rev-vdW-DF2 run on α-cristobalite SiO2(101) with a single-silanol density of 4.9 nm⁻², band of the Si-O stretch of OH bonded to Al and Si (one mode per cell) at the reacting site after the step O-SiMe3* + AlMe3 → O-AlMe2* + SiMe4 (earlier: SiMe3(NMe2) binds at O-H and loses NMe2 as HNMe2), 1.6 nm² cell (remark: not checked against measurements; the product may have lower forms; less sure, as it couples to atoms that were held) finished: per-cell infrared absorption intensity for light polarized normal to the surface = 20 km/mol